Task: estimate the DFT-PBEsol result for hexagonal ordered W$_{0.75}$Mo$_{0.25}$C in No. 187.
Answer: bulk modulus B$_{0}$ 400 GPa

Task: estimate the DFT-PBEsol result for tetragonal NbPt$_{6}$Sn in No. 123.
Answer: E$_{form}$ -0.52 eV per atom

Q: What does DFT-r2SCAN give for tetragonal SrCuO$_{2}$ (+2.25% [100] uniaxial strain)?
A: The D(E) averaged from about 0.2 eV below to about 0.2 eV above E$_{F}$ is 0.177 states/eV per atom, the average v$_{F}$ is 6.822 10⁵ m/s, the E$_{strained}$ − E$_{unstrained}$ is 4.034 meV/atom and the longitudinal stress in uniaxial tension (+) or compression (−) is 4.245 GPa.

Q: What does DFT-HSE06 give for SrHfV2O8 in C2/m?
A: The calculated band gap is 4.69 eV.